DFT results

HSE06 gives hexagonal lithium lanthanum telluride LiLaTe in #187 a calculated band gap with spin-orbit coupling of 0.00 eV.

r²SCAN predicts that Hf3Zr2Pt3 in P63/mcm has a mean Bader charge (Hf) of 1.52 e, a mean Bader charge (Zr) of 1.34 e and a mean Bader charge (Pt) of -2.41 e.

r²SCAN predicts that monoclinic Sr-Ag-Au-Al compound Sr₂AgAu₆Al in #12 has a resistivity times mean free path along worst axis of 31.8 ×10⁻¹⁶ Ω m².

r²SCAN gives triclinic Ag-Ga-Sn compound Ag₃Ga₂Sn₂ in #2 a formation energy of 0.12 eV/atom.